Compound & Space group & System & Method & Result \\
\hline
ordered zinc-blende In$_{0.5}$Ga$_{0.5}$As & - & Si hopping between interstitial positions, +2 charge state & RPA+ on r2SCAN's orbitals & migration barrier (within the (0 0 1) plane) 0.71 eV \\
tetragonal LaMnNiGe$_2$ & I$\bar{4}$m2, tetragonal & (103) face, a half layer of Mn termination above Ge and, on the other side, a half layer of Mn termination above Ni & r²SCAN & mean surface energy 1.18 J/m²; mean tensile surface stress averaged over directions 1.5 N/m \\
TcSbO2F8 & P21/c & (010) surface, ending in O (out of SbOF2) over F, Tc, half a plane of O2F2, 2 F, 2 F, SbF2 (out of SbOF2) and SbOF2, from the bulk band edges & HSE & electron affinity 5.06 eV \\
BaZnMnF6 & P312 & (10-10) surface, ending in half a plane of BaF2 over Mn, from the bulk band edges & r2SCAN+U & ionization energy 5.76 eV \\